DFT results

crystal  theory  remark  electron barrier [eV]  hole barrier [eV]
CoSi on Si(110), with segregated Sc  r²SCAN with HSE06 band edges  this method failed its lab check  0.31  0.80